Relaxed structures from a DFT study of W on Zn's site in Zn2SnO4 (P4122)

They can include metastable forms and reference structures, such as a clean host or a free molecule. Learned potentials proposed many of the starting structures, and made any amorphous part.

A periodic cell (O64Sn16WZn31, charge +4), relaxed in HSE06 with forces of up to 0.15 eV/Å left:
112
Lattice="6.133 6.133 -8.6148 6.133 -6.133 -8.6148 -6.133 6.133 -8.6148" pbc="T T T"
O 5.992 4.631 -23.654
Zn 4.616 6.112 -23.514
O 4.54 3.203 -21.624
Sn 3.057 4.673 -21.508
Zn 6.128 4.74 -21.509
O 4.546 6.063 -21.533
O 7.712 3.206 -21.439
Sn 7.55 3.084 -19.387
O 2.944 4.532 -19.444
O 6.208 4.575 -19.437
O 2.837 1.541 -19.252
O 6.199 1.572 -19.303
O 9.068 1.594 -19.25
O 2.918 7.727 -19.282
Zn 4.616 4.639 -18.3
O 7.739 0.052 -17.269
O 10.854 0.148 -17.319
O 1.429 2.813 -17.305
O 7.722 2.969 -17.313
O 1.57 6.202 -17.293
O 1.583 9.071 -17.319
O 4.523 0.053 -17.193
Zn 6.132 1.344 -17.231
Sn 3.164 1.493 -17.24
Sn 9.097 1.492 -17.224
O 4.561 6.221 -17.168
Sn 3.068 7.575 -17.223
O 1.409 0.148 -17.144
O 4.542 2.969 -17.149
Zn 1.557 4.678 -16.089
Zn 1.536 10.49 -15.982
O -0.022 1.591 -15.345
O 9.427 1.541 -15.212
O 3.196 1.594 -15.213
O 6.064 1.573 -15.16
O 3.196 7.726 -15.163
Zn 4.755 -0.009 -15.064
Sn -1.476 3.131 -15.063
Sn 4.713 3.085 -15.075
Zn -1.377 6.175 -15.074
Zn 4.752 6.15 -15.083
O -0.066 7.743 -15.132
Sn -1.458 9.206 -15.079
O 3.195 -1.584 -14.971
O 6.051 -1.568 -15.019
O 9.329 -1.558 -14.968
O -0.081 4.549 -15.032
O 3.199 4.538 -14.991
O 6.055 4.575 -15.025
Zn 7.636 1.543 -13.961
Zn 1.554 7.684 -13.998
Zn 1.714 1.554 -13.899
O 4.553 -2.931 -13.004
O 4.553 -0.067 -12.979
O -1.58 3.168 -13.041
O 4.551 3.206 -13.022
Zn 6.136 4.74 -12.953
O -1.577 6.049 -12.99
O 4.566 6.056 -12.962
Sn 3.069 -1.442 -12.911
Zn 6.125 -1.375 -12.94
O 1.565 -0.077 -12.886
O 7.708 -0.083 -12.858
Sn 3.061 4.691 -12.936
Zn 0.006 4.757 -12.907
O 1.578 6.066 -12.869
O 7.71 -2.965 -12.806
O 1.577 3.202 -12.844
O 7.724 3.202 -12.839
Zn -1.505 7.675 -11.887
Zn 4.418 7.687 -11.949
Zn -1.556 1.561 -11.789
Zn 4.577 1.552 -11.849
O 2.932 -1.595 -10.856
O 2.936 4.549 -10.876
O -3.198 4.575 -10.879
Sn 7.607 -3.003 -10.783
O 6.212 -1.584 -10.816
Zn 1.378 0.017 -10.764
Zn 7.508 0.042 -10.774
Sn 1.438 3.066 -10.768
Sn 7.59 3.073 -10.769
O 0.08 4.565 -10.828
O 6.271 4.631 -10.809
Zn 1.376 6.124 -10.783
O 0.075 1.581 -10.716
O 2.935 1.593 -10.684
O 6.197 1.61 -10.716
O 6.152 -4.542 -10.503
Zn 4.595 4.356 -9.865
Zn 4.574 -1.456 -9.757
Zn -1.535 4.538 -9.705
O 1.569 0.088 -8.68
O 1.592 2.936 -8.711
W 6.134 -4.834 -8.617
O 4.561 0.069 -8.554
Zn -0.001 1.404 -8.616
Sn 3.062 1.442 -8.625
Zn 6.132 1.387 -8.616
O 4.702 -3.321 -8.543
O -1.594 2.936 -8.521
O 4.549 2.938 -8.528
Zn 1.515 -1.493 -7.547
Zn 1.533 4.538 -7.527
O 3.213 1.594 -6.566
O -0.077 1.581 -6.517
Sn -1.44 3.066 -6.464
O 3.186 -1.601 -6.404
Zn 1.554 1.561 -5.443
Sn 3.073 -1.46 -4.339
O 1.585 -0.07 -4.314
Zn 1.515 -0.021 -2.333

A periodic cell (O64Sn16WZn31, charge +3, net moment 1 μB), relaxed in HSE06:
112
Lattice="6.133 6.133 -8.6148 6.133 -6.133 -8.6148 -6.133 6.133 -8.6148" pbc="T T T"
O 6.004 4.622 -23.663
Zn 4.632 6.111 -23.582
O 4.54 3.205 -21.635
O 4.556 6.07 -21.569
Sn 3.067 4.686 -21.527
Zn 6.131 4.742 -21.528
O 7.709 3.209 -21.447
O 2.958 4.54 -19.459
Sn 7.552 3.077 -19.392
O 6.208 4.573 -19.441
O 2.865 1.544 -19.274
O 6.19 1.575 -19.32
O 9.043 1.586 -19.279
O 2.922 7.726 -19.283
Zn 4.615 4.617 -18.293
O 7.708 0.044 -17.278
O 10.78 0.151 -17.317
O 1.512 2.834 -17.306
O 7.719 2.945 -17.32
O 1.571 6.202 -17.288
O 1.587 9.073 -17.318
O 4.556 0.043 -17.184
Sn 3.152 1.446 -17.229
Zn 6.132 1.362 -17.231
Sn 9.113 1.447 -17.233
O 4.561 6.216 -17.17
Sn 3.068 7.574 -17.223
O 1.483 0.152 -17.146
O 4.545 2.945 -17.143
Zn 1.557 4.648 -16.106
Zn 1.543 10.603 -16.065
O -0.015 1.609 -15.326
O 9.399 1.544 -15.188
O 3.221 1.585 -15.183
O 3.2 7.721 -15.163
Zn 4.769 -0.006 -15.054
O 6.074 1.575 -15.143
Sn -1.501 3.117 -15.064
Sn 4.711 3.077 -15.071
Zn 4.75 6.145 -15.081
Zn -1.382 6.165 -15.076
O -0.071 7.731 -15.134
Sn -1.452 9.205 -15.086
O 3.197 -1.584 -14.975
O 6.055 -1.576 -15.009
O 9.327 -1.565 -14.983
O -0.095 4.539 -15.046
O 3.199 4.536 -14.988
O 6.056 4.573 -15.021
Zn 7.657 1.546 -13.963
Zn 1.552 7.688 -14.003
Zn 1.695 1.556 -13.921
O 4.55 -2.933 -13.004
O 4.559 -0.076 -12.964
O -1.589 3.18 -13.037
O 4.554 3.209 -13.015
O -1.578 6.049 -12.99
O 4.566 6.059 -12.959
Sn 3.066 -1.442 -12.916
Zn 6.128 -1.386 -12.925
O 1.565 -0.074 -12.888
O 7.709 -0.084 -12.857
Zn 0.003 4.747 -12.922
Sn 3.066 4.691 -12.931
Zn 6.133 4.742 -12.934
O 1.572 6.057 -12.883
O 7.72 -2.953 -12.811
O 1.581 3.2 -12.843
O 7.724 3.205 -12.827
Zn -1.526 7.679 -11.884
Zn 4.436 7.689 -11.926
Zn -1.556 1.556 -11.806
Zn 4.579 1.555 -11.844
O 2.932 -1.597 -10.86
O 2.933 4.549 -10.872
O -3.197 4.569 -10.864
Sn 7.632 -3.016 -10.784
O 6.226 -1.594 -10.802
Zn 1.381 0.012 -10.767
Zn 7.512 0.032 -10.771
Sn 1.442 3.064 -10.769
Sn 7.583 3.072 -10.761
O 0.076 4.557 -10.838
O 6.26 4.622 -10.8
Zn 1.362 6.127 -10.793
O 0.075 1.578 -10.721
O 2.931 1.588 -10.684
O 6.202 1.598 -10.714
O 6.146 -4.524 -10.521
Zn 4.587 4.469 -9.783
Zn 4.574 -1.485 -9.741
Zn -1.53 4.541 -9.699
O 1.569 0.083 -8.677
O 1.587 2.93 -8.714
W 6.131 -4.753 -8.616
O 4.559 0.07 -8.56
Zn -0.001 1.398 -8.616
Sn 3.063 1.441 -8.625
Zn 6.132 1.389 -8.616
O 4.619 -3.298 -8.541
O -1.589 2.93 -8.519
O 4.545 2.94 -8.53
Zn 1.516 -1.516 -7.555
Zn 1.528 4.541 -7.534
O 3.209 1.593 -6.565
O -0.077 1.579 -6.512
Sn -1.444 3.065 -6.463
O 3.172 -1.593 -6.388
Zn 1.554 1.556 -5.427
Sn 3.064 -1.447 -4.321
O 1.575 -0.063 -4.278
Zn 1.499 -0.022 -2.265

A periodic cell (O64Sn16WZn31, charge +2, net moment 2 μB), relaxed in HSE06 with forces of up to 0.15 eV/Å left:
112
Lattice="6.133 6.133 -8.6148 6.133 -6.133 -8.6148 -6.133 6.133 -8.6148" pbc="T T T"
O 6.03 4.595 -23.653
Zn 4.665 6.113 -23.636
O 4.545 3.207 -21.636
O 4.559 6.072 -21.589
Sn 3.069 4.694 -21.539
Zn 6.135 4.747 -21.534
O 7.716 3.207 -21.445
Zn 4.574 7.682 -20.429
O 2.957 4.546 -19.474
Sn 7.568 3.071 -19.388
O 6.214 4.567 -19.44
O 2.893 1.554 -19.283
O 6.199 1.576 -19.325
O 9.053 1.58 -19.278
O 2.919 7.723 -19.284
Zn 4.61 4.606 -18.302
O 7.696 0.045 -17.278
O 1.548 2.876 -17.316
O 7.728 2.935 -17.318
O 1.572 6.201 -17.285
O 1.586 9.071 -17.318
O 4.562 0.048 -17.185
O 1.513 0.124 -17.219
O 10.731 0.101 -17.216
W 0.016 1.431 -17.235
Sn 3.14 1.444 -17.235
Zn 6.135 1.373 -17.23
Sn 9.137 1.424 -17.23
O 4.56 6.21 -17.175
Sn 3.067 7.574 -17.225
O 4.552 2.942 -17.145
Zn 7.657 4.601 -16.163
Zn 1.553 4.629 -16.114
Zn 1.549 10.643 -16.099
O -0.046 1.607 -15.23
O 3.21 1.584 -15.186
O 9.363 1.565 -15.179
O 3.201 7.718 -15.166
Zn 4.763 -0.003 -15.061
O 6.064 1.576 -15.137
Sn 4.699 3.073 -15.073
Zn 4.748 6.141 -15.078
Zn -1.384 6.152 -15.075
O -0.069 7.717 -15.132
Sn -1.443 9.2 -15.085
O 3.2 -1.583 -14.981
O 9.331 -1.576 -14.986
Sn -1.499 3.098 -15.042
O -0.098 4.54 -15.038
O 3.196 4.541 -14.984
O 6.053 4.567 -15.023
Zn 1.619 1.56 -13.966
Zn 7.664 1.556 -13.977
Zn 1.555 7.69 -14.001
O 4.551 -2.932 -13.008
O 4.559 -0.073 -12.969
O -1.595 3.188 -13.012
O 4.549 3.208 -13.016
O -1.579 6.055 -12.983
O 4.561 6.062 -12.964
Sn 3.065 -1.44 -12.921
Zn 6.129 -1.382 -12.927
O 1.57 -0.069 -12.886
O 7.709 -0.076 -12.866
Zn 0.001 4.749 -12.922
Sn 3.064 4.693 -12.925
Zn 6.127 4.747 -12.928
O 1.57 6.059 -12.879
O 7.724 -2.944 -12.833
O 1.578 3.201 -12.84
O 7.717 3.21 -12.825
Zn -1.532 7.686 -11.871
Zn 4.503 7.69 -11.886
Zn 4.575 1.557 -11.846
O 2.937 -1.593 -10.862
O 2.929 4.548 -10.867
O -3.205 4.565 -10.859
Sn 7.629 -3.026 -10.802
O 6.226 -1.585 -10.812
Zn 1.384 0.008 -10.771
Zn 7.515 0.024 -10.774
Sn 1.441 3.063 -10.771
Sn 7.571 3.072 -10.761
O 0.074 4.555 -10.833
O 6.235 4.605 -10.804
Zn 1.366 6.128 -10.787
O 0.073 1.574 -10.72
O 2.929 1.584 -10.682
O 6.199 1.588 -10.715
O 6.16 -4.512 -10.608
Zn 4.581 -1.505 -9.733
Zn -1.536 4.548 -9.7
Zn 4.577 4.522 -9.738
O 1.571 0.075 -8.673
O 1.584 2.927 -8.711
O 4.558 0.066 -8.563
Zn -0.001 1.39 -8.617
Sn 3.064 1.439 -8.624
Zn 6.131 1.383 -8.616
O 4.615 -3.276 -8.538
O -1.587 2.929 -8.522
O 4.545 2.935 -8.53
Zn 1.533 4.546 -7.534
O 3.211 1.584 -6.564
O -0.076 1.575 -6.513
Sn -1.444 3.063 -6.462
O 3.177 -1.591 -6.376
O -0.079 4.556 -6.401
Zn 1.556 1.553 -5.422
Sn 3.062 -1.44 -4.311
O 1.571 -0.06 -4.263
Zn 1.463 -0.014 -2.225

A periodic cell (O64Sn16WZn31, charge +1, net moment 1 μB), relaxed in HSE06 with forces of up to 0.10 eV/Å left:
112
Lattice="6.133 6.133 -8.6148 6.133 -6.133 -8.6148 -6.133 6.133 -8.6148" pbc="T T T"
O 6.024 4.612 -23.657
Zn 4.665 6.126 -23.605
O 4.545 3.212 -21.635
O 4.558 6.073 -21.573
Sn 3.065 4.694 -21.531
Zn 6.134 4.745 -21.532
O 7.707 3.209 -21.447
Zn 4.571 7.689 -20.42
O 2.947 4.539 -19.463
Sn 7.556 3.073 -19.389
O 6.203 4.569 -19.438
O 2.906 1.566 -19.287
O 6.192 1.573 -19.322
O 9.045 1.584 -19.276
O 2.917 7.715 -19.279
Zn 4.601 4.598 -18.294
O 7.692 0.042 -17.277
O 10.755 0.133 -17.262
O 1.505 2.848 -17.307
O 7.699 2.943 -17.313
O 1.567 6.194 -17.281
O 1.581 9.066 -17.314
O 4.57 0.038 -17.176
O 1.532 0.096 -17.249
Sn 3.123 1.417 -17.231
Zn 6.122 1.371 -17.23
Sn 9.111 1.444 -17.222
O 4.557 6.206 -17.168
Sn 3.063 7.569 -17.218
O 4.534 2.933 -17.14
Zn 7.649 4.606 -16.155
Zn 1.546 4.62 -16.114
Zn 1.55 10.664 -16.113
O 9.368 1.548 -15.167
O -0.027 1.612 -15.233
O 3.211 1.576 -15.177
O 3.198 7.714 -15.16
Zn 4.762 -0.006 -15.055
O 6.067 1.573 -15.135
Sn 4.695 3.069 -15.069
Zn 4.744 6.14 -15.072
Zn -1.385 6.157 -15.069
O -0.072 7.723 -15.131
Sn -1.443 9.209 -15.084
O 3.197 -1.586 -14.978
O 6.055 -1.579 -15.007
O 9.333 -1.561 -14.987
Sn -1.494 3.106 -15.04
O 3.19 4.537 -14.984
O -0.095 4.552 -15.029
O 6.047 4.567 -15.015
Zn 1.628 1.554 -13.958
Zn 7.661 1.551 -13.969
Zn 1.552 7.69 -13.997
O 4.546 -2.934 -13.003
O 4.56 -0.075 -12.963
O -1.594 3.191 -13.007
O 4.546 3.206 -13.01
O -1.579 6.058 -12.982
O 4.558 6.063 -12.959
Sn 3.063 -1.439 -12.919
Zn 6.126 -1.388 -12.92
O 1.565 -0.071 -12.876
O 7.703 -0.079 -12.856
Zn -0.002 4.749 -12.916
Sn 3.061 4.694 -12.923
Zn 6.125 4.745 -12.922
O 1.566 6.061 -12.875
O 7.721 -2.943 -12.835
O 1.578 3.2 -12.835
O 7.717 3.205 -12.822
Zn -1.538 7.689 -11.87
Zn 4.51 7.691 -11.873
Zn 4.574 1.556 -11.843
O 2.928 -1.592 -10.857
O 2.928 4.549 -10.861
O -3.203 4.558 -10.855
Sn 7.619 -3.044 -10.803
O 6.221 -1.597 -10.806
Zn 1.378 0.007 -10.765
Zn 7.508 0.013 -10.765
Sn 1.437 3.063 -10.767
Sn 7.571 3.066 -10.759
O 0.072 4.557 -10.83
O 6.228 4.589 -10.809
Zn 1.365 6.13 -10.784
O 0.069 1.574 -10.712
O 2.928 1.585 -10.678
O 6.196 1.58 -10.709
O 6.181 -4.545 -10.625
Zn 4.573 -1.513 -9.724
Zn -1.539 4.544 -9.694
Zn 4.58 4.504 -9.75
O 1.566 0.077 -8.67
O 1.583 2.927 -8.707
W 6.105 -4.706 -8.606
O 4.556 0.065 -8.557
Zn -0.006 1.39 -8.611
Sn 3.06 1.438 -8.618
Zn 6.13 1.383 -8.612
O 4.572 -3.259 -8.524
O -1.589 2.924 -8.517
O 4.542 2.937 -8.526
Zn 1.53 4.547 -7.529
O 3.208 1.592 -6.558
O -0.077 1.572 -6.51
Sn -1.446 3.061 -6.457
O 3.17 -1.588 -6.372
Zn 1.554 1.548 -5.413
Sn 3.059 -1.437 -4.304
O 1.567 -0.062 -4.254
Zn 1.457 -0.019 -2.202

A periodic cell (O64Sn16WZn31, charge +4), relaxed in DD-RSH-CAM with forces of up to 0.13 eV/Å left:
112
Lattice="6.133 6.133 -8.6148 6.133 -6.133 -8.6148 -6.133 6.133 -8.6148" pbc="T T T"
O 5.979 4.616 -23.648
Zn 4.604 6.107 -23.519
O 4.529 3.201 -21.635
Sn 3.056 4.664 -21.507
Zn 6.127 4.73 -21.508
O 4.54 6.044 -21.539
O 7.721 3.203 -21.428
O 2.943 4.524 -19.454
Sn 7.56 3.086 -19.386
O 6.224 4.57 -19.437
O 6.216 1.58 -19.306
O 2.921 7.734 -19.273
O 2.833 1.552 -19.238
O 9.065 1.602 -19.244
Zn 4.619 4.645 -18.299
O 7.745 0.074 -17.268
O 10.862 0.182 -17.311
O 1.437 2.81 -17.315
O 7.731 2.97 -17.326
O 1.576 6.225 -17.289
O 1.59 9.069 -17.333
O 4.517 0.075 -17.194
O 1.402 0.18 -17.152
Zn 6.132 1.358 -17.231
Sn 3.16 1.503 -17.238
Sn 9.101 1.503 -17.225
O 4.556 6.24 -17.171
Sn 3.071 7.584 -17.225
O 4.532 2.97 -17.136
Zn 1.55 4.693 -16.084
Zn 1.527 10.483 -15.98
O -0.037 1.601 -15.362
O 3.199 1.602 -15.219
O 6.047 1.58 -15.156
O 9.431 1.552 -15.225
O 3.193 7.737 -15.175
Zn 4.744 -0.009 -15.066
Sn -1.481 3.128 -15.066
Sn 4.704 3.086 -15.076
Zn 4.739 6.15 -15.086
Zn -1.39 6.174 -15.074
O -0.084 7.748 -15.129
Sn -1.47 9.203 -15.077
O 3.19 -1.595 -14.961
O 9.329 -1.569 -14.957
O -0.098 4.547 -15.033
O 3.197 4.531 -14.98
O 6.04 4.57 -15.026
Zn 7.625 1.536 -13.953
Zn 1.546 7.675 -13.996
Zn 1.726 1.548 -13.889
O -1.587 3.171 -13.055
O 4.54 -2.933 -13.019
O 4.545 -0.088 -12.979
O 4.543 3.203 -13.034
Zn 6.137 4.73 -12.954
O -1.583 6.031 -12.988
O 4.558 6.038 -12.964
Sn 3.067 -1.453 -12.91
Zn 6.125 -1.389 -12.939
O 1.573 -0.095 -12.884
O 7.714 -0.102 -12.86
Zn 0.005 4.743 -12.908
Sn 3.064 4.68 -12.937
O 1.585 6.045 -12.869
O 7.718 -2.961 -12.792
O 1.59 3.2 -12.829
O 7.735 3.201 -12.827
Zn 4.406 7.681 -11.958
Zn 4.585 1.542 -11.851
Zn -1.494 7.669 -11.895
Zn -1.548 1.553 -11.795
O 2.934 -1.602 -10.867
O 2.941 4.538 -10.886
O -3.198 4.564 -10.891
Sn 7.612 -3.005 -10.78
O 6.229 -1.586 -10.814
Zn 1.391 0.016 -10.761
Zn 7.52 0.041 -10.773
Sn 1.449 3.065 -10.766
Sn 7.6 3.071 -10.771
O 0.097 4.558 -10.828
O 6.284 4.616 -10.814
Zn 1.387 6.124 -10.782
O 0.093 1.587 -10.718
O 2.938 1.604 -10.672
O 6.215 1.615 -10.719
O 6.167 -4.533 -10.487
Zn 4.604 4.35 -9.867
Zn 4.581 -1.441 -9.763
Zn -1.531 4.547 -9.702
O 1.575 0.107 -8.677
O 1.601 2.937 -8.722
W 6.133 -4.818 -8.617
O 4.555 0.092 -8.558
Zn -0.001 1.417 -8.616
Zn 6.132 1.402 -8.616
Sn 3.06 1.451 -8.623
O 4.694 -3.324 -8.533
O -1.603 2.938 -8.51
O 4.542 2.936 -8.515
Zn 1.512 -1.488 -7.548
Zn 1.528 4.547 -7.53
O 3.209 1.601 -6.574
O -0.094 1.587 -6.514
Sn -1.451 3.065 -6.467
O 3.188 -1.609 -6.393
O -0.099 4.558 -6.405
Zn 1.546 1.553 -5.437
Sn 3.075 -1.469 -4.34
O 1.591 -0.089 -4.308
Zn 1.527 -0.026 -2.329

A periodic cell (O64Sn16WZn31, charge +3, net moment 1 μB), relaxed in DD-RSH-CAM:
112
Lattice="6.133 6.133 -8.6148 6.133 -6.133 -8.6148 -6.133 6.133 -8.6148" pbc="T T T"
O 5.992 4.608 -23.659
Zn 4.621 6.104 -23.586
O 4.531 3.205 -21.645
O 4.548 6.053 -21.573
Sn 3.066 4.677 -21.527
Zn 6.131 4.733 -21.526
O 7.717 3.208 -21.435
O 2.958 4.532 -19.47
Sn 7.562 3.078 -19.391
O 6.224 4.566 -19.438
O 2.862 1.554 -19.26
O 6.209 1.581 -19.321
O 9.042 1.592 -19.27
O 2.924 7.733 -19.273
Zn 4.62 4.622 -18.293
O 7.717 0.064 -17.276
O 10.78 0.171 -17.307
O 1.518 2.833 -17.314
O 7.73 2.943 -17.331
O 1.578 6.223 -17.284
O 1.594 9.074 -17.329
O 4.547 0.063 -17.186
O 1.483 0.173 -17.156
Zn 6.132 1.374 -17.231
Sn 3.147 1.455 -17.227
Sn 9.119 1.456 -17.235
O 4.555 6.233 -17.173
Sn 3.069 7.585 -17.224
O 4.535 2.943 -17.131
Zn 1.551 4.661 -16.101
Zn 1.536 10.608 -16.066
O -0.032 1.615 -15.34
O 3.221 1.592 -15.192
O 9.401 1.553 -15.202
O 3.199 7.729 -15.175
Zn 4.757 -0.007 -15.055
O 6.055 1.581 -15.141
Sn -1.509 3.116 -15.067
Sn 4.702 3.078 -15.072
Zn 4.739 6.144 -15.083
Zn -1.395 6.165 -15.077
O -0.089 7.735 -15.132
Sn -1.461 9.204 -15.084
O 3.195 -1.593 -14.965
O 9.327 -1.574 -14.971
O -0.113 4.534 -15.047
O 3.198 4.529 -14.977
O 6.039 4.566 -15.024
Zn 7.649 1.54 -13.962
Zn 1.545 7.682 -14.004
Zn 1.7 1.55 -13.916
O -1.596 3.18 -13.051
O 4.539 -2.935 -13.017
O 4.552 -0.094 -12.963
O 4.546 3.207 -13.027
O -1.584 6.032 -12.989
O 4.556 6.043 -12.961
Sn 3.065 -1.452 -12.917
Zn 6.128 -1.398 -12.926
O 1.575 -0.09 -12.887
O 7.715 -0.101 -12.858
Zn 0.003 4.736 -12.922
Sn 3.066 4.681 -12.931
Zn 6.133 4.733 -12.936
O 1.579 6.039 -12.884
O 7.726 -2.953 -12.797
O 1.591 3.198 -12.831
O 7.732 3.206 -12.817
Zn -1.518 7.673 -11.885
Zn 4.431 7.683 -11.931
Zn -1.549 1.549 -11.808
Zn 4.586 1.549 -11.844
O 2.933 -1.603 -10.871
O 2.935 4.54 -10.883
O -3.197 4.56 -10.877
Sn 7.64 -3.016 -10.782
O 6.243 -1.599 -10.801
Zn 1.392 0.011 -10.764
Zn 7.525 0.032 -10.77
Sn 1.451 3.064 -10.769
Sn 7.592 3.071 -10.763
O 0.093 4.551 -10.836
O 6.272 4.608 -10.803
Zn 1.374 6.126 -10.793
O 0.091 1.584 -10.722
O 2.932 1.597 -10.673
O 6.22 1.602 -10.716
O 6.163 -4.518 -10.507
Zn 4.594 4.474 -9.782
Zn 4.58 -1.472 -9.747
Zn -1.524 4.548 -9.698
O 1.576 0.1 -8.674
O 1.594 2.931 -8.724
W 6.13 -4.736 -8.616
O 4.553 0.09 -8.563
Zn -0.001 1.409 -8.616
Zn 6.132 1.403 -8.616
Sn 3.062 1.452 -8.624
O 4.613 -3.299 -8.534
O -1.596 2.931 -8.509
O 4.537 2.94 -8.518
Zn 1.511 -1.511 -7.555
Zn 1.522 4.548 -7.535
O 3.207 1.6 -6.574
O -0.094 1.585 -6.51
Sn -1.453 3.065 -6.464
O 3.173 -1.601 -6.378
O -0.095 4.551 -6.396
Zn 1.547 1.549 -5.425
Sn 3.065 -1.456 -4.321
O 1.582 -0.08 -4.274
Zn 1.51 -0.029 -2.262

A periodic cell (O64Sn16WZn31, charge +2, net moment 2 μB), relaxed in DD-RSH-CAM:
112
Lattice="6.133 6.133 -8.6148 6.133 -6.133 -8.6148 -6.133 6.133 -8.6148" pbc="T T T"
O 6.016 4.579 -23.651
Zn 4.655 6.108 -23.642
O 4.536 3.206 -21.646
O 4.553 6.054 -21.59
Zn 6.135 4.736 -21.534
O 7.725 3.205 -21.433
Zn 4.582 7.676 -20.432
O 2.956 4.538 -19.486
Sn 7.578 3.072 -19.387
O 6.231 4.56 -19.438
O 2.895 1.565 -19.274
O 6.217 1.581 -19.325
O 9.056 1.588 -19.268
O 2.921 7.733 -19.275
Zn 4.615 4.614 -18.302
O 7.702 0.063 -17.277
O 1.562 2.88 -17.332
O 7.74 2.934 -17.332
O 1.578 6.222 -17.282
O 1.592 9.071 -17.331
O 4.552 0.069 -17.187
O 10.719 0.117 -17.207
O 1.512 0.155 -17.214
W 0.02 1.442 -17.237
Zn 6.136 1.384 -17.229
Sn 9.139 1.431 -17.227
Sn 3.139 1.458 -17.237
O 4.553 6.23 -17.178
Sn 3.067 7.584 -17.227
O 4.545 2.943 -17.131
Zn 7.655 4.606 -16.164
Zn 1.548 4.639 -16.113
Zn 1.54 10.643 -16.098
O -0.073 1.601 -15.225
O 3.207 1.595 -15.197
O 9.356 1.579 -15.189
O 3.199 7.728 -15.179
Zn 4.747 -0.003 -15.062
O 6.044 1.582 -15.135
Sn 4.691 3.076 -15.071
Zn -1.395 6.149 -15.077
Zn 4.737 6.141 -15.079
O -0.089 7.721 -15.129
Sn -1.455 9.198 -15.082
O 3.196 -1.592 -14.972
O 9.331 -1.584 -14.977
Sn -1.502 3.09 -15.042
O -0.114 4.532 -15.039
O 3.197 4.534 -14.973
O 6.038 4.562 -15.025
Zn 7.655 1.549 -13.975
Zn 1.615 1.554 -13.963
Zn 1.548 7.682 -14.001
O 4.539 -2.932 -13.022
O 4.552 -0.091 -12.969
O -1.603 3.192 -13.023
O 4.541 3.207 -13.027
O -1.584 6.036 -12.982
O 4.553 6.045 -12.964
Sn 3.065 -1.449 -12.922
Zn 6.129 -1.392 -12.93
Sn 9.204 -1.446 -12.927
O 1.577 -0.087 -12.886
O 7.715 -0.094 -12.868
Zn 0.001 4.737 -12.92
Sn 3.065 4.683 -12.924
Zn 6.128 4.736 -12.928
O 1.577 6.04 -12.881
O 7.732 -2.94 -12.821
O 1.59 3.201 -12.827
O 7.724 3.211 -12.814
Zn -1.523 7.679 -11.874
Zn 4.504 7.684 -11.89
Zn 4.581 1.55 -11.846
O 2.939 -1.602 -10.873
O 2.931 4.539 -10.877
O -3.206 4.56 -10.869
Sn 7.634 -3.028 -10.801
O 6.243 -1.588 -10.813
Zn 1.396 0.007 -10.77
Zn 7.528 0.025 -10.774
Sn 1.45 3.063 -10.77
Sn 7.582 3.073 -10.763
O 0.091 4.549 -10.83
O 6.25 4.596 -10.802
Zn 1.379 6.127 -10.785
O 0.09 1.58 -10.722
O 2.93 1.592 -10.67
O 6.218 1.595 -10.718
O 6.178 -4.508 -10.607
Zn 4.588 -1.495 -9.736
Zn 4.583 4.53 -9.731
Zn -1.531 4.556 -9.697
O 1.578 0.093 -8.671
O 1.593 2.926 -8.723
O 4.553 0.084 -8.567
Zn 0 1.402 -8.617
Sn 3.064 1.448 -8.622
Zn 6.131 1.397 -8.617
O 4.613 -3.283 -8.526
O -1.597 2.93 -8.51
O 4.538 2.933 -8.515
Zn 1.527 4.553 -7.537
O 3.208 1.592 -6.573
O -0.094 1.582 -6.512
Sn -1.454 3.064 -6.463
O 3.181 -1.601 -6.366
O -0.097 4.552 -6.404
Zn 1.549 1.549 -5.419
Sn 3.061 -1.448 -4.31
O 1.577 -0.077 -4.265
Zn 1.476 -0.017 -2.229
